DFT results

formula, case, theory, average interatomic distance in the bonds that stretch [Å], Cartesian spring constant between the bonded atoms along the internuclear axis [eV/Å²], fraction of the band's vibrational character from the assigned motion [%]
(101)-oriented alpha-cristobalite SiO2 with 4.9 Q3 Si-OH surface sites per nm², "band of the Si-O stretch of OH bonded to Si (2 modes per cell) at the reacting site before the step O-Ru(C5H5)* + H2O → O-Ru(OH)* + CpH (earlier: RuCp2 binds at O-H and loses Cp as CpH), supercell cross-section 1.6 nm²", r2SCAN+rVV10, 1.628, 26.4, 78